ordered Hf$_{0.25}$Zr$_{0.5}$Ti$_{0.25}$O$_{2}$ in #82, neutral titanium interstitial ($\mathrm{Ti_{i}}$), supercell size: 24 atoms | DFT (r2SCAN) | maximum host-atom displacement Δr$_{max}$ 0.232 angstrom
ordered W$_{0.5}$Mo$_{0.5}$Te$_{2}$ in #187, neutral interstitial fluorine ($\mathrm{F_{i}}$), supercell size: 24 atoms | rev-vdW-DF2 | maximum host-atom displacement Δr$_{max}$ 0.181 angstrom
monoclinic Y2HfTiO7 in Cm, Li(i) (q = 0), calculated in a cell of 33 atoms | DFT (PBEsol) | maximum host-atom displacement Δr$_{max}$ 0.232 angstrom
Pt$_{2}$YKP$_{2}$ in #25, neutral interstitial hydrogen ($\mathrm{H_{i}}$), supercell size: 24 atoms | DFT (PBE) | maximum host-atom displacement Δr$_{max}$ 0.239 angstrom
MoWVSi$_{6}$ in #42, neutral interstitial carbon ($\mathrm{C_{i}}$), supercell size: 27 atoms | DFT (PBE) | maximum host-atom displacement Δr$_{max}$ 0.279 angstrom
ordered Hf$_{0.5}$Zr$_{0.5}$O$_{2}$ in #115, neutral hafnium interstitial ($\mathrm{Hf_{i}}$), supercell size: 24 atoms | DFT (PBEsol) | maximum host-atom displacement Δr$_{max}$ 2.420 angstrom
GeSiN$_{2}$O in #8, neutral silicon interstitial ($\mathrm{Si_{i}}$), supercell size: 30 atoms | DFT (PBE) | maximum host-atom displacement Δr$_{max}$ 1.889 angstrom
ordered Sn$_{0.25}$Ge$_{0.75}$ in #186, neutral interstitial fluorine ($\mathrm{F_{i}}$), supercell size: 32 atoms | DFT (PBE) | maximum host-atom displacement Δr$_{max}$ 0.075 angstrom
rubidium hexabromoantimonate(IV) in #225, neutral bromine interstitial ($\mathrm{Br_{i}}$), supercell size: 36 atoms | DFT (PBEsol) | maximum host-atom displacement Δr$_{max}$ 1.210 angstrom
post-perovskite calcium iridate, neutral oxygen vacancy (VO) (5-fold site), supercell size: 30 atoms | DFT (PBEsol) | maximum host-atom displacement Δr$_{max}$ 0.115 angstrom
PdTiGe in #157, neutral interstitial carbon ($\mathrm{C_{i}}$), supercell size: 27 atoms | DFT (PBEsol) | maximum host-atom displacement Δr$_{max}$ 0.197 angstrom
diamond-cubic germanium, neutral germanium interstitial ($\mathrm{Ge_{i}}$), supercell size: 32 atoms | DFT (PBEsol) | maximum host-atom displacement Δr$_{max}$ 0.150 angstrom
cassiterite (tin(IV) oxide), neutral interstitial hydrogen ($\mathrm{H_{i}}$), supercell size: 24 atoms | DFT (PBEsol) | maximum host-atom displacement Δr$_{max}$ 0.388 angstrom
manganese monosulfide in #119, neutral interstitial nitrogen ($\mathrm{N_{i}}$), supercell size: 32 atoms | DFT (r2SCAN) | maximum host-atom displacement Δr$_{max}$ 0.489 angstrom
chromic fluoride in #167, neutral chromium interstitial ($\mathrm{Cr_{i}}$), supercell size: 32 atoms | DFT (PBE) | maximum host-atom displacement Δr$_{max}$ 0.182 angstrom
ordered BiSbS$_{1.5}$Te$_{1.5}$ in #8, neutral antimony vacancy (VSb) (3-fold site), supercell size: 30 atoms | PBE+D3(BJ) | maximum host-atom displacement Δr$_{max}$ 0.826 angstrom
ordered Ga$_{0.25}$Al$_{0.75}$N in #26, neutral interstitial hydrogen ($\mathrm{H_{i}}$), supercell size: 32 atoms | DFT (PBE) | maximum host-atom displacement Δr$_{max}$ 0.533 angstrom
gray arsenic in #166, neutral interstitial boron ($\mathrm{B_{i}}$), supercell size: 32 atoms | PBE+D3(BJ) | maximum host-atom displacement Δr$_{max}$ 1.028 angstrom
Zn$_{2}$CdBeS$_{4}$ in #156, neutral sulfur interstitial ($\mathrm{S_{i}}$), supercell size: 32 atoms | DFT (PBEsol) | maximum host-atom displacement Δr$_{max}$ 1.116 angstrom
ordered In$_{0.5}$Al$_{0.5}$Te in #166, neutral indium interstitial ($\mathrm{In_{i}}$), supercell size: 28 atoms | DFT (PBE) | maximum host-atom displacement Δr$_{max}$ 0.496 angstrom
gallium monophosphide in #12, neutral phosphorus interstitial ($\mathrm{P_{i}}$), 36-atom simulation cell, -1% equibiaxial strain parallel to (11-20) | DFT (PBEsol) | maximum host-atom displacement Δr$_{max}$ 1.261 angstrom
Al$_{2}$InP$_{3}$ in #119, neutral indium interstitial ($\mathrm{In_{i}}$), supercell size: 30 atoms | DFT (LDA) | maximum host-atom displacement Δr$_{max}$ 1.583 angstrom
Bi$_{2}$Mg$_{2}$Ca in #164, neutral bismuth interstitial ($\mathrm{Bi_{i}}$), supercell size: 30 atoms | DFT (PBEsol) | maximum host-atom displacement Δr$_{max}$ 2.566 angstrom
Sb$_{2}$SSeI$_{2}$ in #31, neutral sulfur interstitial ($\mathrm{S_{i}}$), supercell size: 24 atoms | PBE+D3(BJ) | maximum host-atom displacement Δr$_{max}$ 1.334 angstrom